Calculated properties

Task: estimate the rev-vdW-DF2//r²SCAN+rVV10 result for the reaction O-H* + AlEt3 → O-AlEt2* + C2H6 (AlEt3 = triethylaluminium) on SiOCH model surface of methylated a-SiO2 (2.8 Si-CH3/nm², 1.4 OH/nm²) (1.45 nm² cell) (remark: r2SCAN+rVV10 missed its lab check on barriers; one patch of a glass that a learned potential made; the slab may have a lower form).
Answer: reaction barrier from the adsorbed state 0.27 eV and saddle-point energy relative to the isolated reactants -0.69 eV

Q: What does RPBE//r²SCAN+rVV10 give for the reaction SiH4(g) + H* → SiH3* + H2(g) (exchange with a surface group; the molecule's Si atom gives one of its own H atoms to the leaving group, and takes the surface's) at a surface Si atom on H-terminated Si(110) (1.25 nm² cell) (remark: not checked against measurements)?
A: The energy barrier measured from the adsorbed state is 2.26 eV, the energy of the transition state above the separated reactants is 2.34 eV, the energy barrier of the reverse surface reaction, from adsorbed products is 2.15 eV and the energetic span of the reaction path, desorption included (largest rise from any state to a later one) is 2.34 eV.

Task: estimate the r²SCAN+rVV10 result for the reaction SiCl2(g) → SiCl2* (addition to dangling bonds; the Si atom bridges the two sites) at an atom of a step's edge and a top atom bonded to it (bare Si and bare C) on otherwise H-terminated 4H-SiC(000-1) with bilayer steps (2.62 nm² cell) (remark: this method missed its lab check on barriers; no saddle was found; the barrier from the intact adsorbed state is unknown).
Answer: forward barrier from the beginning of the reaction path 0.00 eV

Task: estimate the rev-vdW-DF2//r²SCAN+rVV10 result for the ligand transfer F* + GeCl4 → Cl* + GeFCl3, which hands Cl to a top Zr atom (originally bonded to 6 F) on β-ZrF4(100) slab (1.54 nm² cell) (remark: r2SCAN+rVV10 missed its lab check on barriers).
Answer: energy barrier from the adsorbed state 0.68 eV, ΔE_TS (relative to the separated reactants) 0.30 eV, transition-state energy relative to the adsorbed products 0.30 eV and effective barrier including desorption, defined as the largest rise from any state to a later state 0.77 eV

Task: estimate the RPBE//r²SCAN+rVV10 result for the reaction HfCl4 → HfCl3* + Cl* (dissociative adsorption) on adsorbate-free Ru(0001) (1.01 nm² cell) (remark: r2SCAN+rVV10 missed its lab check on barriers).
Answer: energy barrier measured from the adsorbed state 0.11 eV, energy of the transition state above the separated reactants -0.49 eV and ΔE‡_rev 0.04 eV

Q: What does rev-vdW-DF2//r²SCAN+rVV10 give for the reaction Al(CH3)3(g) → Al(CH3)2* + CH3* (dissociative adsorption) at the two atoms of one dimer (bare As and bare As) on clean GaAs(001)-β2(2×4) (the dimer is a top one, 2.55 nm² cell) (remark: r2SCAN+rVV10 missed its lab check on barriers; a higher saddle may lie on the way)?
A: The energy barrier measured from the adsorbed state is 1.62 eV, the energy of the transition state above the separated reactants is 0.76 eV and the ΔE‡_rev is 1.78 eV.

Task: estimate the ωB97M-V//r²SCAN+rVV10 result for the ligand transfer F* + Al(CH3)3 → CH3* + AlF(CH3)2, which hands CH3 to a top La atom (originally bonded to 9 F) on (0001) facet of LaF3 (1.33 nm² cell) (remark: r2SCAN+rVV10 missed its lab check on barriers; a higher saddle may lie on the way; a lower path may exist).
Answer: energy barrier from the adsorbed state 1.65 eV, ΔE_TS (relative to the separated reactants) 0.10 eV and transition-state energy relative to the adsorbed products 0.37 eV

Task: estimate the rev-vdW-DF2//r²SCAN+rVV10 result for the reaction SiH4(g) → SiH3* + H* (dissociative adsorption; SiH3 goes to the Sb atom and H to the Si atom) at the two atoms of one dimer (bare Si and bare Sb) on clean Si(001)-(2×1) surface (2.36 nm² cell) (remark: r2SCAN+rVV10 missed its lab check on barriers; a barrierless path may exist; a lower path may exist; other bonds change too; the saddle covers only part of the step).
Answer: energy barrier measured from the adsorbed state 0.62 eV and energy of the transition state above the separated reactants 0.35 eV